Simulation summary

- Au$_{4}$HfMn in No. 12, +3% shear strain between [010] and [100]: HISS mean density of states in a window of roughly ±0.2 eV centred on E$_{F}$ 0.255 states/eV per atom, electron spin polarization in an energy window around E$_{F}$ 14.33 %, largest on-site spin moment 4.609 μ_B, strain energy per atom 3.972 meV per atom, shear component of the stress tensor 2.380 GPa
- Rh2CuAl in Fm-3m: HSEsol mean density of states in a window of roughly ±0.2 eV centred on E$_{F}$ 0.471 states/eV per atom, average Fermi velocity 7.113 10⁵ m/s
- W2IrCuAl2 in F222: SCAN+rVV10 mean density of states in a window of roughly ±0.2 eV centred on E$_{F}$ 0.364 states/eV per atom
- NbPt$_{2}$ in No. 71, -0.8% biaxial strain in the (001) plane: SOGGA11 mean density of states in a window of roughly ±0.2 eV centred on E$_{F}$ 0.520 states/eV per atom, average Fermi velocity 6.428 10⁵ m/s, strain energy per atom 3.126 meV per atom, mean in-plane stress σ$_{∥}$ (positive = tensile) -3.854 GPa
- Ge$_{5}$Sn$_{3}$ in No. 115, +0.75% biaxial strain in the (110) plane: rSCAN mean density of states in a window of roughly ±0.2 eV centred on E$_{F}$ 0.032 states/eV per atom
- MgRu$_{2}$V in No. 225, at 10 GPa: SCAN+rVV10 mean density of states in a window of roughly ±0.2 eV centred on E$_{F}$ 0.761 states/eV per atom, average Fermi velocity 3.971 10⁵ m/s
- NbP$_{2}$Ta in No. 25, +0.75% biaxial strain in the (010) plane: r2SCAN meta-GGA mean density of states in a window of roughly ±0.2 eV centred on E$_{F}$ 0.100 states/eV per atom, strain energy per atom 1.899 meV per atom, mean in-plane stress σ$_{∥}$ (positive = tensile) 2.547 GPa
- AlBGa$_{2}$Sb$_{4}$ in No. 156, -1% biaxial strain in the (0001) plane: rev-vdW-DF2 mean density of states in a window of roughly ±0.2 eV centred on E$_{F}$ 0.047 states/eV per atom, strain energy per atom 2.027 meV per atom, mean in-plane stress σ$_{∥}$ (positive = tensile) -1.240 GPa